Calculated properties

According to ωB97M-V/SMD//B3LYP-D4 with no outer waters, the ligand-exchange equilibrium [Fe(H2O)6]³⁺ + C5H7O2⁻ ⇄ [Fe(C5H7O2)(H2O)4]²⁺ + 2 H2O in aqueous medium (ligand, in any protonation state: acetylacetonate) (remark: this method missed its lab check; the method's mean absolute error on like measurements is 8.1 log units) has a log₁₀ K_bind (25 °C) of 26.8 and a standard reaction Gibbs energy at 25 °C of -153.0 kJ/mol.
At the r²SCAN-D4//ωB97X-D3(BJ) level, gaseous IrCp (remark: the singlet is spin-contaminated, so the true gap may be twice this; strong spin-orbit coupling is left out) shows an energy of the singlet state with respect to the triplet state of 35.9 kJ/mol.
At the harmonic transition-state theory on optB88-vdW//rev-vdW-DF2 level, the elementary step Ta(CH3O)5* → Ta(CH3O)4* + CH3O* over the Al termination of Al3Ta(110) covered by an additional 17.2 Al atoms per nm² (supercell area of 1.86 nm²) (remark: the same calculation in rev-vdW-DF2 missed its lab check on clean surfaces' barriers; the barrier may be too high, as the path starts above the reactants' lowest state; may be too fast, as any rise to the separated fragments isn't counted) shows a log10 k_fwd (s⁻¹) at 200 °C of 2.5, a log10 k_fwd (s⁻¹) at 300 °C of 4.0, a log10 k_fwd (s⁻¹) at 400 °C of 5.0 and a log10 of the reactive uptake coefficient per gas-surface collision at T = 300 °C of 0.0.
According to PBEsol on HSE06 geometries, Mn substituting for Ga (Mn_Ga) in β-Ga2O3 (charge 0, spin 2, on the Ga site with 6 O at a mean 2.00 Å, about C1 symmetry, nucleus: Ga with 6 O at 1.90 to 2.13 Å, 3.06 Å from the atom with the most spin) has a ⁶⁹Ga nuclear quadrupole coupling eQV_zz/h of 10.7 MHz and an atomic spin population (Voronoi partitioning) of 0.006 electrons.
According to r²SCAN on HSE06 geometries, La substituting for Zr (La_Zr) in monoclinic ZrO2 (charge 0, spin 1/2, about C1 symmetry, nucleus: Zr with 7 O at 2.03 to 2.33 Å, 3.93 Å from the atom with the most spin) (remark: a lower, rearranged state exists; the isotropic part is numerically unsure by about 3 MHz; the isotropic part lacks core polarization; in a test radical the isotropic part was over 25% off the all-electron value) has an a_iso(⁹¹Zr) of -4.37 MHz.
At the LAK on r²SCAN geometries level, an O atom (bonded to 1 In, 2 Ga and 1 Zn; 3.64 Å from the defect) at an O vacancy (charge +2; the missing O was bonded to 2 In and 1 Zn; nearest metals In at 2.0 Å, In at 2.1 Å, Zn at 2.3 Å, Ga at 3.1 Å and Zn at 3.2 Å) in low-density non-crystalline InGaZnO4 (mass density 5.24 g/cm³) (remark: such values missed their lab check; a learned potential made the glass; includes a lasting rearrangement of the glass) shows a ¹⁷O quadrupolar coupling constant C_Q of 4.48 MHz.
According to PBE0-D3(BJ)//ωB97X-D3(BJ), the gas-phase dissociative ionization e⁻ + Y(EtCp) → Y + EtCp⁺ + 2 e⁻ (remark: not checked against measurements; a ground state's spin is unsure; an atom's spin-orbit lowering may be too small) has a thermochemical onset at 0 K of 11.72 eV.
At the hybrid DFT (HSE06) level, wurtzite GaN with 50% Y on the cation sublattice (unstressed single-domain crystal, disorder represented by a single Ga24Y24N48 quasirandom cell) (remark: not checked against measurements) shows an e33 of 2.53 C/m², an e31 of -0.69 C/m², an e15 of -0.15 C/m² and an e31,f of -2.46 C/m².
According to rev-vdW-DF2, the loss of one N atom from adsorbed CCN to the Ni/Si-terminated NiSi(111) surface, leaving C2* and N* has a breaking C-N bond distance at the TS of 2.18 Å, a ν_imag of the transition state (magnitude, slab frozen) of 271 cm-1, a net QTAIM charge on the adsorbate in the transition state of -3.35 e and a ΔZPE‡ (forward) of -0.07 eV.
At the rev-vdW-DF2 level, Hacac adsorbed on Co(0001) (Hacac: acetylacetone (enol)) (remark: this method missed its lab check) shows an adsorption energy E_ads (negative = bound) of -1.14 eV and an E_f [CH4(g)/H2O(g)/H2(g) reference] of 4.16 eV.
According to PBE0-D3(BJ), the gas-phase reaction Be(OEt)2 → Be(OEt) + OEt (remark: not checked against measurements) has a bond strength as the dissociation enthalpy at T = 298 K of 482.5 kJ/mol and a reaction entropy at 298 K and 1 bar of 179 J/(mol K).
At the DD-RSH-CAM level, Ru substituting for In (Ru_In) in bixbyite In2O3 (space group Ia-3) (at the 8a Wyckoff position with 6 O nearest neighbours, average distance 2.18 Å) shows a 300 K emission peak width (FWHM) for capture of a VBM hole by the +1 charge state of 0.60 eV.